When a (11-20) film of VN (t ≈ 8 Å, outermost V atoms replaced with Ti) is calculated with RPBE, the near-Fermi-level density of states (DOS, window half-width ≈ 0.2 eV) is 0.428 states/eV per atom, the DOS spin polarization near E<sub>F</sub> is 41.15 % and the largest on-site spin moment is 0.824 μB.
We ran GGA-PBEsol on the (10-10) facet of Ti<sub>2</sub>NCl (P-3m1) (slab thickness = 10.5 Å) and found that its near-Fermi-level density of states (DOS, window half-width ≈ 0.2 eV) is 0.544 states/eV per atom.
When the (110) facet of KHg<sub>2</sub> (Imma) (slab thickness = 6.5 Å) is calculated with LDA, the near-Fermi-level density of states (DOS, window half-width ≈ 0.2 eV) is 0.537 states/eV per atom.
We ran GGA-PBE on GaHg (P2<sub>1</sub>3) and found that its near-Fermi-level density of states (DOS, window half-width ≈ 0.2 eV) is 0.449 states/eV per atom.
We ran r²SCAN on the (001) facet of FeB<sub>4</sub> (Pnnm) (slab thickness = 4.5 Å) (remark: doubtful) and found that its near-Fermi-level density of states (DOS, window half-width ≈ 0.2 eV) is 0.394 states/eV per atom.
We ran GGA-PBE on ordered PtGe<sub>0.5</sub>Si<sub>0.5</sub> (P2<sub>1</sub>/m) and found that its near-Fermi-level density of states (DOS, window half-width ≈ 0.2 eV) is 0.264 states/eV per atom.
We ran GGA-PBEsol on VTiGe2 (Immm) and found that its near-Fermi-level density of states (DOS, window half-width ≈ 0.2 eV) is 0.622 states/eV per atom and its Fermi-surface average of v<sub>F</sub> is 3.899 10⁵ m/s.
We ran GGA-PBE on the (111) facet of L12 AuPd<sub>3</sub> (slab thickness = 6.8 Å) and found that its near-Fermi-level density of states (DOS, window half-width ≈ 0.2 eV) is 1.552 states/eV per atom.
When ScNb (P-6m2) is calculated with PBEsol+SOC, the near-Fermi-level density of states (DOS, window half-width ≈ 0.2 eV) is 1.157 states/eV per atom and the Fermi-surface average of v<sub>F</sub> is 2.876 10⁵ m/s.
We ran LDA (VWN) on TiGeSi (C2/c) and found that its near-Fermi-level density of states (DOS, window half-width ≈ 0.2 eV) is 0.374 states/eV per atom.
When a sheet of NaTiWO4 (P3m1) (1 layer) is calculated with PBE+D3(BJ), the near-Fermi-level density of states (DOS, window half-width ≈ 0.2 eV) is 0.457 states/eV per atom, the DOS spin polarization near E<sub>F</sub> is 41.13 % and the largest on-site spin moment is 0.358 μB.
We ran vdW-DF-C09 on the (110) facet of rock-salt TaC (Fm-3m) (slab thickness = 11.0 Å) and found that its near-Fermi-level density of states (DOS, window half-width ≈ 0.2 eV) is 0.358 states/eV per atom.
When VSe2 (P-3m1) is calculated with LDA (remark: not the ground state), the near-Fermi-level density of states (DOS, window half-width ≈ 0.2 eV) is 0.791 states/eV per atom, the Fermi-surface average of v<sub>F</sub> is 3.096 10⁵ m/s and the largest on-site spin moment is 0.000 μB.
We ran r2SCAN+D3(BJ) on a sheet of 1T-TaS<sub>2</sub> (layer count 1) and found that its near-Fermi-level density of states (DOS, window half-width ≈ 0.2 eV) is 0.514 states/eV per atom.
When the (110) facet of Nb (slab thickness = 4.7 Å) is calculated with LDA, the near-Fermi-level density of states (DOS, window half-width ≈ 0.2 eV) is 1.395 states/eV per atom.
When dhcp Co (P63/mmc) is calculated with GGA-PBE, the near-Fermi-level density of states (DOS, window half-width ≈ 0.2 eV) is 0.934 states/eV per atom, the Fermi-surface average of v<sub>F</sub> is 3.199 10⁵ m/s, the DOS spin polarization near E<sub>F</sub> is -67.41 % and the largest on-site spin moment is 1.645 μB. In the lab, Co (phase not stated) shows an ordered moment of 1.71 μB (for Co, spin moment, 3d plus 4s, neutron diffraction).
When the (010) facet of WCrGe<sub>2</sub>Si<sub>2</sub> (Amm2) (slab thickness = 4.6 Å) is calculated with r²SCAN (remark: doubtful), the near-Fermi-level density of states (DOS, window half-width ≈ 0.2 eV) is 0.665 states/eV per atom.
We ran LDA on the (10-10) facet of MnFeTe<sub>2</sub> (P-3m1) (slab thickness = 3.6 Å) and found that its near-Fermi-level density of states (DOS, window half-width ≈ 0.2 eV) is 1.333 states/eV per atom, its DOS spin polarization near E<sub>F</sub> is -55.59 % and its largest on-site spin moment is 3.967 μB.
When the (100) facet of HfCoNiSi<sub>2</sub> (I-4m2) (slab thickness = 5.5 Å) is calculated with LDA, the near-Fermi-level density of states (DOS, window half-width ≈ 0.2 eV) is 0.958 states/eV per atom, the DOS spin polarization near E<sub>F</sub> is -1.24 % and the largest on-site spin moment is 0.050 μB.
When the (11-20) facet of Cr<sub>2</sub>SbTe (P-6m2) (slab thickness = 8.0 Å) is calculated with GGA-PBEsol, the near-Fermi-level density of states (DOS, window half-width ≈ 0.2 eV) is 0.561 states/eV per atom, the DOS spin polarization near E<sub>F</sub> is 26.22 % and the largest on-site spin moment is 3.248 μB.
We ran LDA on 1T'-TaTe<sub>2</sub> and found that its near-Fermi-level density of states (DOS, window half-width ≈ 0.2 eV) is 0.393 states/eV per atom.
When the (010) facet of Sn<sub>3</sub>Ge<sub>2</sub>Pb (Imm2) (slab thickness = 13.4 Å) is calculated with GGA-PBEsol, the near-Fermi-level density of states (DOS, window half-width ≈ 0.2 eV) is 0.256 states/eV per atom.
When MoSi2-type Au2Al (I4/mmm) is calculated with GGA-PBEsol, the near-Fermi-level density of states (DOS, window half-width ≈ 0.2 eV) is 0.236 states/eV per atom and the Fermi-surface average of v<sub>F</sub> is 11.58 10⁵ m/s.
When the (100) surface of IrO2 (P42/mnm) (9.1 Å film) is calculated with GGA-PBE, the near-Fermi-level density of states (DOS, window half-width ≈ 0.2 eV) is 0.766 states/eV per atom.
We ran GGA-PBEsol on the (10-11) facet of PtTe (R-3m) (slab thickness = 6.8 Å) (remark: doubtful) and found that its near-Fermi-level density of states (DOS, window half-width ≈ 0.2 eV) is 0.466 states/eV per atom.
When the (100) facet of Li<sub>2</sub>AgF<sub>6</sub> (P4<sub>2</sub>/mnm) (slab thickness = 7.1 Å) is calculated with GGA-PBEsol, the near-Fermi-level density of states (DOS, window half-width ≈ 0.2 eV) is 0.361 states/eV per atom.
When TiPd2Ag (Pmmn) is calculated with optB88-vdW, the near-Fermi-level density of states (DOS, window half-width ≈ 0.2 eV) is 0.620 states/eV per atom.
When the (10-10) facet of NaHg<sub>2</sub> (P6/mmm) (slab thickness = 17.9 Å) is calculated with r²SCAN, the near-Fermi-level density of states (DOS, window half-width ≈ 0.2 eV) is 0.373 states/eV per atom.
When the (001) surface of rock-salt ScS (Fm-3m) (7.7 Å film) is calculated with GGA-PBE, the near-Fermi-level density of states (DOS, window half-width ≈ 0.2 eV) is 0.464 states/eV per atom.
When ordered Ga<sub>0.5</sub>Al<sub>0.5</sub>P<sub>0.5</sub>Sb<sub>0.5</sub> (R3m) is calculated with rSCAN, the near-Fermi-level density of states (DOS, window half-width ≈ 0.2 eV) is 0.020 states/eV per atom.
We ran r²SCAN on a sheet of MoPI (P6<sub>3</sub>mc) (4L) and found that its near-Fermi-level density of states (DOS, window half-width ≈ 0.2 eV) is 0.347 states/eV per atom.
When the (10-10) facet of VMoN<sub>2</sub> (P-3m1) (slab thickness = 7.2 Å) is calculated with GGA-PBEsol, the near-Fermi-level density of states (DOS, window half-width ≈ 0.2 eV) is 0.609 states/eV per atom.